DFT results

Q: What does PBEsol give for CrHfF6 (chromium hafnium fluoride) in I4/mmm (AFM, alternating (001) planes)?
A: The V/N is 16.9 Å³ per atom.

Task: estimate the LDA result for Mo2RhNi in P4/mmm.
Answer: V/N 13.2 Å³ per atom

Q: What does r2SCAN give for CsKSe (cesium potassium selenide) in P4/nmm?
A: The calculated VBM–CBM gap is 2.56 eV.

Task: estimate the G0W0+BSE result for Xe in Im-3m.
Answer: binding energy of the first direct exciton 1.605 eV, lowest dipole-allowed exciton energy 8.284 eV, absorption edge at α = 10 μm⁻¹ 8.040 eV, reflectance (589 nm) 3.572 %, index of refraction at 589 nm 1.466 and index of refraction at 193 nm 1.682
When Xe (solid, Fm-3m) is measured, the exciton binding energy is 1 eV (Γ(3/2) exciton series, VUV absorption exciton series) and the refractive index is 1.49 (at 488 nm, 60 K).

Q: What does PET-OMat-S (machine-learned potential) give for dipotassium hexafluorozirconate (K2ZrF6) in P-62m (remark: without LO-TO splitting)?
A: The ω_max(Γ) is 468 cm⁻¹.

Q: What does SOGGA give for PdNi3S4 (palladium nickel sulfide) in P-43m?
A: The calculated VBM–CBM gap is 0.00 eV.

Q: What does r2SCAN give for ordered Si0.5Ge0.3Sn0.2 in Cm (+1.5% [001] uniaxial strain)?
A: The a is 13.44 Å, the b is 4.030 Å, the unit-cell edge length c is 10.05 Å, the mass per unit volume is 4.189 g/cc, the avg. NN distance r_NN is 2.434 Å and the d_min(Sn–first shell) is 2.589 Å.

Q: What does r2SCAN give for SrTaNO2 in Pmc2_1 (remark: doubtful)?
A: The hole conductivity effective mass (directional harmonic mean) is 0.708 m_e.

Task: estimate the LDA result for Bi in Pnma.
Answer: average DOS within approximately ±0.2 eV of the Fermi level 0.450 states/eV per atom and average electron speed at the Fermi level 6.018 10⁵ m/s

Q: What does PBEsol give for In3Al2N4Sb in R3m?
A: The V/N is 16.4 Å³ per atom.

Task: estimate the HSE12s result for LiMgAl4 intermetallic in F-43m.
Answer: V/N 18.4 Å³ per atom

Task: estimate the PBEsol result for Ge5SnS5Se in P3m1 (at 3 GPa).
Answer: a 3.776 Å, unit-cell edge length c 18.77 Å, mass per unit volume 5.167 g/cc, avg. NN distance r_NN 2.624 Å, d_min(S–first shell) 2.585 Å and distance from S to its farthest first-shell neighbor 2.750 Å